## zinc blende AlAs(110) surface, 10.0-Å-thick slab
r2SCAN results
CBM depth below vacuum: 4.56 eV
experiment: AlAs (F-43m): electron affinity 3.5 eV (approximate value)

## rhombohedral ordered Si0.5Ge0.25Sn0.25(11-20) surface (R3m, rhombohedral), H-capped slab of thickness 4.1 Å
PBEsol results
CBM depth below vacuum: 3.06 eV

## trigonal ordered CdS0.75Se0.25(11-20) surface (P3m1, trigonal), 10.6-Å-thick slab
AM05 results
CBM depth below vacuum: 4.18 eV

## zinc blende CdS(110) surface (F-43m, cubic), 6.2-Å-thick slab
PBE+D3 results
CBM depth below vacuum: 3.79 eV
experiment: CdS (P63mc): electron affinity 4.5 eV (approximate value)

## tetragonal SnSi2Ge3(100) surface (I-4m2, tetragonal), H-capped slab of thickness 6.1 Å
PBEsol results
CBM depth below vacuum: 3.48 eV

## hexagonal ordered Ge0.75Si0.25(10-10) surface (P6_3mc, hexagonal), H-capped slab of thickness 13.9 Å
PW91 results
CBM depth below vacuum: 3.80 eV

## wurtzite CdSe (P63mc), (10-10) surface, 11.4 Å film
r2SCAN results
CBM depth below vacuum: 4.39 eV
experiment: CdSe (hexagonal, P63mc): electron affinity 4.95 eV

## Ge5Si (Imm2), (010) surface, 12.1 Å film, hydrogen-capped
PBE0@PBE results
CBM depth below vacuum: 2.91 eV

## tetragonal In2GaSb3(100) surface (I-4m2, tetragonal), 9.0-Å-thick slab
LDA results
CBM depth below vacuum: 4.08 eV

## tetragonal HfO2(100) surface, 3.6-Å-thick slab
optB88-vdW results
CBM depth below vacuum: 2.61 eV
experiment: HfO2 (phase not stated): electron affinity 2.5 eV

## KGaF4 (I-4m2), (100) surface, 14.9 Å film
LAK results
CBM depth below vacuum: 3.62 eV

## 3C-SiC (F-43m), (110) surface, 4.7 Å film, hydrogen-capped
PBE0@PBE results
CBM depth below vacuum: 1.83 eV

## trigonal MgSiAs2(11-20) surface (P3m1, trigonal), 8.0-Å-thick slab
PBEsol results
CBM depth below vacuum: 4.32 eV

## SnSSe (Cm), sheet, 1 layer
LDA results
remark: doubtful
CBM depth below vacuum: 5.50 eV

## CdCl2 (R-3m), sheet, 3 layers
r2SCAN results
CBM depth below vacuum: 3.99 eV

## rutile GeO2(110) surface, 6.3-Å-thick slab
HSE06@PBE results
CBM depth below vacuum: 5.87 eV

## θ-Al2O3(001) surface (C2/m, monoclinic), 16.5-Å-thick slab
r2SCAN results
CBM depth below vacuum: 3.17 eV
experiment: Al2O3 (phase not stated): electron affinity 1 eV

## rock salt PbSe(001) surface (Fm-3m, cubic), 18.3-Å-thick slab
SCAN results
CBM depth below vacuum: 3.62 eV
experiment: PbSe (Fm-3m): electron affinity 4.2 eV

## ordered Al0.5Ga0.5Se, two-dimensional crystal
LAK results
remark: doubtful
CBM depth below vacuum: 3.32 eV

## tetragonal Cs2HgO2(110) surface (I4/mmm, tetragonal), 9.6-Å-thick slab
HSE06@PBE results
CBM depth below vacuum: 1.33 eV

## ZB GaAs(110) surface, 10.2-Å-thick slab
rSCAN results
CBM depth below vacuum: 4.14 eV
experiment: electron affinity 4.07 eV (single crystal, (110) face, photoelectric threshold minus gap)

## orthorhombic ordered W0.5Mo0.5Se2 (Pmmn, orthorhombic), two-dimensional crystal, 4-layer-thick film
HSE06 results
CBM depth below vacuum: 3.85 eV

## Sn2GeS2Se4, two-dimensional crystal
PBEsol results
remark: doubtful
CBM depth below vacuum: 5.38 eV

## InSbSeSTe, two-dimensional crystal
PBE+D3 results
remark: doubtful
CBM depth below vacuum: 5.10 eV

## MoS2, neutral missing S atom in a sheet, 36-atom supercell
PBE results
CBM depth below vacuum: 4.73 eV

## monoclinic As2Se3 (C2/m, monoclinic), two-dimensional crystal, 3-layer-thick film
HSE03 results
CBM depth below vacuum: 4.41 eV

## CuPt-type In0.5Ga0.5P(11-20) surface, 6.1-Å-thick slab
PBE0@PBE results
CBM depth below vacuum: 4.17 eV

## rock salt PbS(001) surface (Fm-3m, cubic), 5.9-Å-thick slab
HSE06 results
CBM depth below vacuum: 2.47 eV
experiment: PbS (Fm-3m): electron affinity 4.6 eV (300 K)

## rhombohedral ordered InSe0.5S0.5 (R3m, rhombohedral), two-dimensional crystal, number of layers: 1
PBE results
remark: doubtful
CBM depth below vacuum: 4.58 eV

## MoTe2, two-dimensional crystal
PBEsol results
CBM depth below vacuum: 3.71 eV

## Janus PtSSe (P3m1, trigonal), two-dimensional crystal, 2-layer-thick film
LDA results
remark: doubtful
CBM depth below vacuum: 5.58 eV

## cotunnite-type ThS2(001) surface, 17.1-Å-thick slab
r2SCAN+D3(BJ) results
CBM depth below vacuum: 3.56 eV